{"compound": "(0001) surface of β-Si₃N₄ terminated by NH₂ (6.0 nm⁻²) and NH (6.0 nm⁻²)", "system": "etch step (*N)2(*NH)Si(OCH3) + HF(g) + H2O(g) → (*N)2SiF(OCH3)···*NH2 + H2O(g) (HF adding across the Si-N back bond (to *NH), with H2O as the proton's relay), 1.50 nm² surface cell", "method": "rev-vdW-DF2//r²SCAN+rVV10", "remark": "r2SCAN+rVV10 missed its lab check on barriers", "Ea (from the adsorbed state) [eV]": 1.20, "overall activation energy (maximum energy rise from any state to any later state, desorption included) [eV]": 1.59}